compound; space group; case; functional; remark; result
SnGe₄Si₇; P3m1, #156; -; PBEsol; without LO-TO splitting; highest zone-center phonon frequency 466 cm⁻¹
Mg3Zr2; R-3m; +3% biaxial strain in the (0001) plane; LDA; without LO-TO splitting; highest zone-center phonon frequency 252 cm⁻¹
TaPt₂Cu; Pmmm, #47; -; r2SCAN; -; volume 15 Å³ per atom
Na2MgSnSe4; I-4; at 1 GPa; r2SCAN; -; volume 28 Å³ per atom
AgAl₄Si; P4/mmm, #123; -; r²SCAN+rVV10; doubtful; density of states within about 0.2 eV of the Fermi level 0.321 states/eV per atom
KC2S2; I4/mmm; -; r2SCAN; without LO-TO splitting; highest zone-center phonon frequency 1474 cm⁻¹
Tl₂HSI; P4mm, #99; -; PET-OMat-S (machine-learned potential); -; "elastic constant C44 2.14 GPa; Poisson's ratio (Hill average) 0.324; longitudinal speed of sound in a polycrystal 1.578 km/s; transverse speed of sound in a polycrystal 0.805 km/s; elastic Debye temperature 84.69 K"
WMo₂Se₂Te₄; P6̄m2, #187; -; r²SCAN+rVV10; -; "lattice constant a 3.451 Å; lattice constant c 21.53 Å; density 7.806 g/cm³; mean distance to the nearest neighbour 2.658 Å; shortest distance from W to its first shell of neighbours 2.565 Å; longest distance from W to its first shell of neighbours 2.565 Å"
NaAgF2; P21/m; +2% uniaxial strain along [100], other dimensions held; r2SCAN; -; static dielectric constant 9
In₂Ga₄PAs₅; Pmm2, #25; -3.6% uniaxial strain along [001]; SevenNet-l3i5+D3(BJ) (machine-learned potential); -; "energy relative to the unstrained cell 5.244 meV/atom; uniaxial stress, positive in tension -1.835 GPa"
CuBiW2O8; P1; +1% biaxial strain in the (001) plane; r2SCAN; -; "lowest optical phonon at the zone centre (negative if imaginary) 44.93 cm⁻¹; mean electronic relative permittivity 5.972; long-wavelength refractive index (mean over directions) 2.444"
K2BaSnI6; R3; -; MACE-MPA-0 (machine-learned potential); without LO-TO splitting; highest zone-center phonon frequency 101 cm⁻¹